* C$_2$F$_4$ adsorbed on the hydroxylated (0001) surface of α-Al$_2$O$_3$, with 15.3 bridging OH groups per nm², undissociated, 0.73 molecules/nm²: r2SCAN+rVV10 nearest nonbonded approach of adsorbate C to surface O 2.80 Å, largest adsorption-induced change in C-F bond length 0.004 Å, largest C-C bond length change, adsorbed minus free molecule -0.004 Å